DFT results

compound, space group, case, method, energy of formation [eV]
LaZrNi2Ge2 (lanthanum zirconium nickel germanide), P-3m1, "neutral point defect Ni_{La}, 24-atom cell, from the pure elements", PBEsol, 3.9
CsMgAgSe2 (cesium magnesium silver selenide), C2/m, "neutral point defect Ag_{Mg}, 30-atom cell, from the pure elements", PBEsol, 2.9